Computed values

TaMo2S3Se3 (#8) | HSE06+D3(BJ) | theoretical band gap 0.00 eV
Ta3Nb2Au (#123), neutral interstitial He (He_i), cell size N_atoms = 24 | HSE06 | density of states within about 0.4 eV of the Fermi level 0.686 states/eV per atom
Rb4SeTe(11-20) (#166), slab thickness = 11.6 Å | N12-SX | theoretical band gap 2.27 eV
BaAu2GaAl (#119) | PBEsol+D3 (remark: doubtful: it includes the strain energy of another functional's geometry) | energy of formation -0.59 eV per atom
CaAl2O4 (#11), Nb dopant on an Al site (NbAl) (site 2 of 2), 1-in-8 replacement | vdW-DF-cx | net spin moment of the cell 1.999 μB
NpI3(0001) (#176), slab thickness = 6.8 Å | PBEsol (remark: not the ground state) | net moment 1.00 μB per atom
ScBr3, Se dopant on a Br site (SeBr) in a sheet, doped with 16.7% selenium | HSE06 | theoretical widest gap near the Fermi level 1.981 eV | theoretical gap between filled and empty levels 1.757 eV | net spin moment of the cell 1 μB | largest spin moment on one atom 0.657 μB
Cs2TeO2F4 (C2/m), Cl substituting for O, 1 in 8 | PBEsol | net spin moment of the cell 1 μB | largest spin moment on one atom 0.246 μB
AlGa5Te6 (#8) | HSE06+D3(BJ) | theoretical band gap 0.66 eV
Li4SiGeS6 (#8) | PET-MAD-S 1.6 (machine-learned potential) | volume 19.7 Å³ per atom
SrAuCuSi2 (#119) | PET-OMAD-S (machine-learned potential) | shear modulus (Hill average) 51.94 GPa | Young's modulus (Hill average) 130.9 GPa | elastic constant C11 159.3 GPa | elastic constant C12 36.08 GPa | elastic constant C13 66.41 GPa | elastic constant C33 169.3 GPa
VPtS4 (#12) | v2-sregTM | density of states within about 0.4 eV of the Fermi level 0.336 states/eV per atom | spin polarisation near the Fermi level 51.79 % | largest spin moment on one atom 1.092 μB
Pb3Sn2STe4 (#160) | PET-OMat-S (machine-learned potential) | volume 32.8 Å³ per atom
Rh4Co (#12) | PBEsol | net moment 0.40 μB per atom
Sc2Se (Pnma) | LDA (remark: doubtful: it includes the strain energy of another functional's geometry) | energy of formation -1.16 eV per atom
Ti2VMo2, slab model of the (0001) surface, film thickness ~14 Å, plane indexed on the ordered lattice, Hf replacing the outermost Ti atoms | WC | theoretical band gap 0.00 eV
ZrWMo2S8 (#187), neutral missing S atom (VS) (site 4 of 4), cell size N_atoms = 36 | r2SCAN+rVV10 | mean outward shift of the defect site's first shell of neighbours 0.003 Å | largest shift of a host atom 0.083 Å
KNaTa2O6 (Amm2), neutral Na vacancy, 40-atom cell, from the pure elements | r2SCAN | defect formation energy 4.62 eV
Hf2CBi (#194) | AM05 (remark: doubtful: it includes the strain energy of another functional's geometry) | energy of formation -0.66 eV per atom
BeP2(001) (#15), slab thickness = 11.2 Å | PBEsol | surface energy 1.50 J/m²
GaAl3P2As2 (#156) | HISS | theoretical smallest direct gap 2.515 eV
Y2InGaAl3N7 (#8) | PET-MAD-S 1.6 (machine-learned potential) | volume 13.2 Å³ per atom
PtCu3Al4 (#229) | rVV10 | volume 13.9 Å³ per atom
Mg3MoN3 (#63) | PBEsol | bulk modulus 125 GPa